DFT results

gas-phase reaction Fe(dmamp)3 → Fe(dmamp)2 + dmamp, dmamp: 1-dimethylamino-2-methyl-2-propoxo
functional: r2SCAN-D4//PBE0-D3(BJ)
remark: not checked against measurements; a ground state's spin is unsure
bond dissociation enthalpy at 298 K: 261.4 kJ/mol

gas-phase reaction PH2(NEt2) → PH2 + NEt2
functional: r2SCAN-D4//PBE0-D3(BJ)
remark: not checked against measurements
bond dissociation enthalpy at 298 K: 239.8 kJ/mol

gas-phase reaction Sc(dmae)3 → Sc(dmae)2 + dmae, dmae: 2-dimethylaminoethoxo
functional: ωB97M(2)//PBE0-D3(BJ)
remark: not checked against measurements; the functionals disagree widely
bond dissociation enthalpy at 298 K: 536.3 kJ/mol

gas-phase reaction Ge(NHtBu)4 → Ge(NHtBu)3 + NHtBu
functional: r2SCAN-D4//PBE0-D3(BJ)
remark: not checked against measurements
bond dissociation enthalpy at 298 K: 276.5 kJ/mol

gas-phase reaction In(iBu)Cl2 → InCl2 + iBu
functional: PBE0-D3(BJ)
remark: not checked against measurements
bond dissociation enthalpy at 298 K: 245.1 kJ/mol
ΔS of reaction at T = 298 K and p = 1 bar: 190 J/(mol K)

gas-phase reaction LaCp2(iPr) → LaCp2 + iPr
functional: CCSD(T)//PBE0-D3(BJ)
remark: not checked against measurements; a large T1 diagnostic
bond dissociation enthalpy at 298 K: 248.3 kJ/mol

gas-phase reaction AsH2(SiMe3) → AsH2 + SiMe3
functional: ωB97M(2)//PBE0-D3(BJ)
bond dissociation enthalpy at 298 K: 294.4 kJ/mol

gas-phase reaction La(iBu)Cl2 → LaCl2 + iBu
functional: CCSD(T)//PBE0-D3(BJ)
remark: not checked against measurements
bond dissociation enthalpy at 298 K: 278.4 kJ/mol

gas-phase reaction MoO(OiPr)4 → MoO(OiPr)3 + OiPr
functional: r2SCAN-D4//PBE0-D3(BJ)
remark: not checked against measurements
bond dissociation enthalpy at 298 K: 290.1 kJ/mol

gas-phase reaction ZrCl4(PH3) → ZrCl4 + PH3
functional: PBE0-D3(BJ)
remark: not checked against measurements
bond dissociation enthalpy at 298 K: 44.9 kJ/mol
ΔS of reaction at T = 298 K and p = 1 bar: 132 J/(mol K)

the gas-phase reaction GeF4(PMe3) → GeF4 + PMe3
functional: ωB97M-V//PBE0-D3(BJ)
remark: not checked against measurements
bond dissociation enthalpy at 298 K: 76.0 kJ/mol
ΔrG (298 K, 1 bar): 31 kJ/mol
ΔrG (500 K, 1 bar): -1 kJ/mol
ΔrG (700 K, 1 bar): -34 kJ/mol

gas-phase reaction InH3(SMe2) → InH3 + Me2S
functional: CCSD(T)//PBE0-D3(BJ)
bond dissociation enthalpy at 298 K: 64.9 kJ/mol

gas-phase reaction Ti(NH2)4 → Ti(NH2)3 + NH2
functional: PBE0-D3(BJ)
remark: not checked against measurements
bond dissociation enthalpy at 298 K: 344.7 kJ/mol
ΔS of reaction at T = 298 K and p = 1 bar: 163 J/(mol K)

the gas-phase reaction SnH3Me → SnH3 + Me
functional: ωB97M-V//PBE0-D3(BJ)
bond dissociation enthalpy at 298 K: 288.4 kJ/mol
ΔrG (298 K, 1 bar): 243 kJ/mol
ΔrG (500 K, 1 bar): 212 kJ/mol
ΔrG (700 K, 1 bar): 182 kJ/mol

gas-phase reaction VBr3 → VBr2 + Br
functional: r2SCAN-D4//PBE0-D3(BJ)
remark: the program warned about an electronic state
bond dissociation enthalpy at 298 K: 304.0 kJ/mol

gas-phase reaction Zr(SiH3)(OMe)3 → Zr(OMe)3 + SiH3
functional: PBE0-D3(BJ)
remark: not checked against measurements
bond dissociation enthalpy at 298 K: 252.6 kJ/mol
ΔS of reaction at T = 298 K and p = 1 bar: 161 J/(mol K)

gas-phase reaction SePh2 → SePh + Ph
functional: CCSD(T)//PBE0-D3(BJ)
remark: not checked against measurements
bond dissociation enthalpy at 298 K: 308.4 kJ/mol

gas-phase reaction BMe2(OMe) → BMe(OMe) + Me
functional: ωB97M(2)//PBE0-D3(BJ)
remark: not checked against measurements
bond dissociation enthalpy at 298 K: 433.6 kJ/mol

gas-phase reaction NiCl2(cod) → NiCl2 + cod, cod: 1,5-cyclooctadiene
functional: PBE0-D3(BJ)
remark: not checked against measurements; a ground state's spin is unsure
bond dissociation enthalpy at 298 K: 120.2 kJ/mol
ΔS of reaction at T = 298 K and p = 1 bar: 170 J/(mol K)

gas-phase reaction In(NMe2)(OiPr)2 → In(NMe2)(OiPr) + OiPr
functional: ωB97M(2)//PBE0-D3(BJ)
remark: not checked against measurements
bond dissociation enthalpy at 298 K: 312.5 kJ/mol

gas-phase reaction Cu(acac)(vtms) → Cu(acac) + SiMe3(vinyl), acac: acetylacetonato, vtms: vinyltrimethylsilane
functional: ωB97M(2)//PBE0-D3(BJ)
remark: this method missed its lab check
bond dissociation enthalpy at 298 K: 187.6 kJ/mol

gas-phase reaction Se(SiH3)Cl → SeCl + SiH3
functional: CCSD(T)//PBE0-D3(BJ)
bond dissociation enthalpy at 298 K: 294.7 kJ/mol

the gas-phase reaction InMe2(CF3) → InMe(CF3) + Me
functional: ωB97M-V//PBE0-D3(BJ)
remark: not checked against measurements
bond dissociation enthalpy at 298 K: 272.0 kJ/mol
ΔrG (298 K, 1 bar): 231 kJ/mol
ΔrG (500 K, 1 bar): 200 kJ/mol
ΔrG (700 K, 1 bar): 170 kJ/mol

the gas-phase reaction BMeCl2 → BMeCl + Cl
functional: ωB97M(2)//PBE0-D3(BJ)
remark: not checked against measurements
bond dissociation enthalpy at 298 K: 510.3 kJ/mol

gas-phase reaction YCl2(SH) → YCl2 + SH
functional: PBE0-D3(BJ)
remark: not checked against measurements
bond dissociation enthalpy at 298 K: 387.5 kJ/mol
ΔS of reaction at T = 298 K and p = 1 bar: 137 J/(mol K)

the gas-phase reaction GeHMe3 → GeHMe2 + Me
functional: r2SCAN-D4//PBE0-D3(BJ)
bond dissociation enthalpy at 298 K: 309.2 kJ/mol

the gas-phase reaction BiH2(iPr) → BiH2 + iPr
functional: r2SCAN-D4//PBE0-D3(BJ)
remark: not checked against measurements
bond dissociation enthalpy at 298 K: 156.7 kJ/mol

gas-phase reaction Zr(iBu)(OMe)3 → Zr(OMe)3 + iBu
functional: PBE0-D3(BJ)
remark: not checked against measurements
bond dissociation enthalpy at 298 K: 271.1 kJ/mol
ΔS of reaction at T = 298 K and p = 1 bar: 194 J/(mol K)

gas-phase reaction W(CO)5 → W(CO)4 + CO
functional: r2SCAN-D4//PBE0-D3(BJ)
remark: this method missed its lab check
bond dissociation enthalpy at 298 K: 200.3 kJ/mol

gas-phase reaction Y(NEt2)3 → Y(NEt2)2 + NEt2
functional: ωB97M(2)//PBE0-D3(BJ)
remark: not checked against measurements
bond dissociation enthalpy at 298 K: 358.3 kJ/mol

the gas-phase reaction AlMe2(NMe2) → AlMe2 + NMe2
functional: r2SCAN-D4//PBE0-D3(BJ)
remark: not checked against measurements
bond dissociation enthalpy at 298 K: 369.1 kJ/mol

gas-phase reaction Si(NHMe)4 → Si(NHMe)3 + NHMe
functional: r2SCAN-D4//PBE0-D3(BJ)
remark: not checked against measurements
bond dissociation enthalpy at 298 K: 408.1 kJ/mol